Calculated properties

r2SCAN+rVV10 predicts that the silver tin chloride Ag2SnCl4 (space group I41/amd, tetragonal) has a volume of 23.8 Å³ per atom. DFT-r2SCAN predicts that intermetallic NbCoIr2 (space group Cmcm, orthorhombic) has a volume of 14.1 Å³ per atom. DFT-r2SCAN predicts that the titanium platinum nitride Ti2PtN (space group Cmcm, orthorhombic) has a volume of 12.6 Å³ per atom. DFT-r2SCAN gives intermetallic Sc2Zn15Ga2 (space group R-3m, rhombohedral) a volume of 15.1 Å³ per atom. DFT-r2SCAN predicts that the nickel aluminum germanide Ni15Al4Ge (space group P4/mmm, tetragonal) has a volume of 11.0 Å³ per atom. DFT-r2SCAN predicts that the calcium nickel gallium silicide Ca2Ni3GaSi4 (space group P-4m2, tetragonal) has a volume of 15.5 Å³ per atom. DFT-r2SCAN predicts that intermetallic La6InSn (space group P4/mmm, tetragonal) has a volume of 32.5 Å³ per atom. DFT-r2SCAN gives intermetallic CaAuGa6 (space group P4/mmm, tetragonal) a volume of 19.5 Å³ per atom.